HSE06 predicts that the (110) surface of zircon-type AsO4Sc (film thickness 7.1 Å) has a calculated minimum vertical band gap of 5.216 eV.
In experiments on BaSi2 (Pnma), the band gap is 1.3 eV. r2SCANh predicts that orthorhombic BaSi2 (space group Pnma) has a calculated maximum gap around the Fermi energy of 1.463 eV and a calculated energy of the lowest unoccupied state relative to the highest occupied state of 1.463 eV.
r²SCAN gives a substitutional Nb impurity at the Ti site in tetragonal GaPd2SbTi2 (space group I-42d) (25% Nb doping) a lattice parameter a of 6.088 Å, a unit-cell edge length c of 12.14 Å, a ⟨d⟩ from the doped site to its 10 NNs of 2.884 Å and a relative change in mean atomic volume of 0.920 %.
PBEsol+DMFT gives a neutral Ni-on-As antisite defect in tetragonal As2Ni4SbSr (space group P4/mmm) (periodic cell with 32 atoms) a maximum long-time d-shell magnetic moment in the paramagnetic phase of 0.154 μB and a max. instantaneous d moment of 1.003 μB.